PBEsol on HSE06 geometries run on Al2O3/In0.5Ga0.5As(110), As dangling bond (backed by two Ga and one In) with added F (charge 0; 0.3 Å into the amorphous Al2O3 from the interface; nearest its centre are As at 1.8 Å, F at 1.8 Å and Ga at 2.3 Å) in a stack (remark: atoms' shifts narrowly missed their lab check; one small model of the interface; the alloy is an ordered stand-in; the passivant doesn't stay bonded at the defect; the defect has rebonded away from its first site) finished: initial-state As 3d BE with the defect minus that without it, for one atom 1.8 Å from the defect center = 0.26 eV, initial-state Ga 2p BE with the defect minus that without it, for one atom 2.3 Å from the defect center = 0.19 eV, initial-state Al 2p BE with the defect minus that without it, for one atom 2.8 Å from the defect center = -0.76 eV, average initial-state O 1s BE shift due to the defect for 2 atoms 2.8 Å from its center = -0.04 eV, initial-state Ga 2p BE with the defect minus that without it, for one atom 3.0 Å from the defect center = -0.02 eV, initial-state ΔBE(O 1s) due to the defect (single atom, lower ΔBE of 2 site types 3.2 Å from defect center) = -0.93 eV